PBEsol ΔSCF on r2SCAN+rVV10 geometries run on non-crystalline Si3N4 functionalized with NH2 at 4.3 groups/nm² and NH at 4.3 groups/nm², O atom (bonded to C and Al; accepting 2 H bonds from N) of intact adsorbed AlMe2(OiPr), coverage 0.86 per nm² (remark: not checked against measurements; one small patch, and a learned potential made the glass; the surface is metastable, as it has a lower form) finished: BE(O 1s) − BE(O 1s of O bonded to C and Al in AlMe2(OiPr) gas) = -2.08 eV